Formula & Method & Remark & Rate constant k$_{hop}$(25 °C) per path, easiest direction [s⁻¹] & Rate constant k$_{hop}$(100 °C) per path, easiest direction [s⁻¹] & Rate constant k$_{hop}$(250 °C) per path, easiest direction [s⁻¹] & Rate constant k$_{hop}$(400 °C) per path, easiest direction [s⁻¹] \\
\hline
individual B atom on the (110) surface of W & transition-state theory on r2SCAN+rVV10 & this method missed its lab check on barriers & 6.3e-08 & 0.00069 & 28 & 10000 \\
a single Mg adatom on Rh(100) & transition-state theory on r2SCAN+rVV10 & this method missed its lab check on barriers; the program warned about an electronic state & 3900 & 260000 & 3.2e+07 & 4.5e+08 \\
a single Pt adatom on two layers of pseudomorphic Ag on Pt(111) & transition-state theory on r2SCAN+rVV10 with PBEsol's prefactor & not checked against measurements; the program warned about an electronic state; the slab's magnetism may be an artefact; the added element's arrangement is assumed; only a scale, as the barrier is under 3 kT & 2.1e+11 & 3.2e+11 & 5.3e+11 & 6.9e+11 \\
one Mn adatom on the Mo(110) surface biaxially compressed by 1.5% & transition-state theory on r2SCAN+rVV10 & not checked against measurements & 7e+07 & 5.6e+08 & 6e+09 & 2.2e+10 \\